Calculated properties

1. MoCl5 on Mo(111): rev-vdW-DF2 (remark: some starts fell apart, so it may be short-lived) shortest bond from adsorbate Mo to surface Mo 2.82 Å, shortest bond from adsorbate Cl to surface Mo 2.35 Å, longest Mo-Cl bond length within the adsorbate 2.62 Å